{"compound": "CH3CH(CH3)OH adsorbed on Mo(110) precovered with 1.1 PhMe per nm²", "system": "simulation cell of 1.75 nm² in the surface plane", "method": "rev-vdW-DF2", "shortest bond from adsorbate O to surface Mo [Å]": 2.29, "C-C bond length within the adsorbate [Å]": 1.51, "C-O bond length within the adsorbate [Å]": 1.47}